{"formula": "Ca2Sn2AsP", "sg": "P4mm", "xc": "r2SCAN+D3(BJ)", "density of states within about 0.4 eV of the Fermi energy [states/eV per atom]": 0.218}
{"formula": "Mn2CoIrPt4", "sg": "P4/mmm, No. 123", "case": "(1+1) SL", "xc": "PBEsol", "density of states within about 0.4 eV of the Fermi energy [states/eV per atom]": 1.072, "spin polarisation near the Fermi level [%]": 25.03, "maximum site-projected spin moment [Bohr magnetons]": 3.352, "orbital moment of the most magnetic element [Bohr magnetons]": 0.080, "G_VRH [GPa]": 122.6, "Hill-averaged Young's modulus [GPa]": 314.7}
{"formula": "TaFe2Ni2Zn", "sg": "Imm2, No. 44", "case": "(1+1) SL", "xc": "HISS", "density of states within about 0.4 eV of the Fermi energy [states/eV per atom]": 0.358, "spin polarisation near the Fermi level [%]": -6.63, "maximum site-projected spin moment [Bohr magnetons]": 3.159}
{"formula": "Cu3Au-type TiIr3", "xc": "PBEsol", "density of states within about 0.4 eV of the Fermi energy [states/eV per atom]": 0.702}
{"formula": "InSn", "sg": "P4/mmm, No. 123", "case": "(3+3) SL", "xc": "r2SCAN", "density of states within about 0.4 eV of the Fermi energy [states/eV per atom]": 0.466}
{"formula": "CoAu2Ni2", "sg": "I4mm, No. 107", "xc": "PBEsol", "density of states within about 0.4 eV of the Fermi energy [states/eV per atom]": 1.185, "spin polarisation near the Fermi level [%]": -54.44, "maximum site-projected spin moment [Bohr magnetons]": 1.800}
{"formula": "Sr2Mg4CuAu", "sg": "Amm2", "case": "1 + 1 superlattice", "xc": "PBEsol", "density of states within about 0.4 eV of the Fermi energy [states/eV per atom]": 0.541}
{"formula": "HfZrTi2Ge8", "sg": "Pmm2, No. 25", "case": "(1+1) SL", "xc": "rMS-RPBEl", "density of states within about 0.4 eV of the Fermi energy [states/eV per atom]": 0.342}
{"formula": "MnFeIr4Co2", "sg": "Pmmm, No. 47", "case": "(1+1) SL", "xc": "vdW-DF-C09", "density of states within about 0.4 eV of the Fermi energy [states/eV per atom]": 1.220, "spin polarisation near the Fermi level [%]": 21.83, "maximum site-projected spin moment [Bohr magnetons]": 2.255}
{"formula": "TiAg", "sg": "Pmma, No. 51", "xc": "v2-sregTM", "density of states within about 0.4 eV of the Fermi energy [states/eV per atom]": 0.906, "spin polarisation near the Fermi level [%]": 13.12, "maximum site-projected spin moment [Bohr magnetons]": 0.871}
{"formula": "CrMnAsP", "sg": "P2_1, No. 4", "case": "(2+2) SL", "xc": "PBEsol", "density of states within about 0.4 eV of the Fermi energy [states/eV per atom]": 0.773, "spin polarisation near the Fermi level [%]": 10.88, "maximum site-projected spin moment [Bohr magnetons]": 1.879}
{"formula": "IrO2", "sg": "Pa-3", "xc": "r2SCAN", "density of states within about 0.4 eV of the Fermi energy [states/eV per atom]": 0.621}
{"formula": "LuVCo4", "sg": "F-43m, No. 216", "xc": "LDA", "density of states within about 0.4 eV of the Fermi energy [states/eV per atom]": 1.620, "maximum site-projected spin moment [Bohr magnetons]": 0.000}
{"formula": "Mg2RuCu", "sg": "P4/mmm, No. 123", "xc": "HSE12s", "density of states within about 0.4 eV of the Fermi energy [states/eV per atom]": 0.334}
{"formula": "TiAlB4", "sg": "P6/mmm, No. 191", "case": "(1+1) SL", "xc": "HSE12s", "density of states within about 0.4 eV of the Fermi energy [states/eV per atom]": 0.200}
{"formula": "Sc3GeS2", "sg": "Immm", "xc": "LDA", "density of states within about 0.4 eV of the Fermi energy [states/eV per atom]": 0.346}
{"formula": "Fe2CoPdNi4", "sg": "Pmma, No. 51", "case": "(2+2) SL", "xc": "AM05", "density of states within about 0.4 eV of the Fermi energy [states/eV per atom]": 0.817, "spin polarisation near the Fermi level [%]": -55.14, "maximum site-projected spin moment [Bohr magnetons]": 2.843}
{"formula": "RuCoCuAl", "sg": "P4mm, No. 99", "xc": "r2SCAN", "density of states within about 0.4 eV of the Fermi energy [states/eV per atom]": 0.781, "spin polarisation near the Fermi level [%]": -58.35, "maximum site-projected spin moment [Bohr magnetons]": 1.402}
{"formula": "RhLiZnGa", "sg": "P-1, No. 2", "case": "(2+2) SL", "xc": "PBEsol", "density of states within about 0.4 eV of the Fermi energy [states/eV per atom]": 0.276}
{"formula": "Sr2Rh", "sg": "Fm-3m, No. 225", "xc": "MS-B86bl", "density of states within about 0.4 eV of the Fermi energy [states/eV per atom]": 0.708}
{"formula": "Ca2Ni3CuSiGe", "sg": "P3m1, No. 156", "case": "(2+2) SL", "xc": "v2-sregTM", "density of states within about 0.4 eV of the Fermi energy [states/eV per atom]": 0.519}
{"formula": "Sc2IrNi", "sg": "Fm-3m", "xc": "PBEsol", "density of states within about 0.4 eV of the Fermi energy [states/eV per atom]": 0.542}
{"formula": "AgAu", "sg": "Pm-3m, No. 221", "case": "(1+1) SL", "xc": "r2SCAN", "density of states within about 0.4 eV of the Fermi energy [states/eV per atom]": 0.264}
{"formula": "Ti2CrWMn2", "sg": "P4mm, No. 99", "case": "(1+1) SL", "xc": "optB86b-vdW", "density of states within about 0.4 eV of the Fermi energy [states/eV per atom]": 0.620}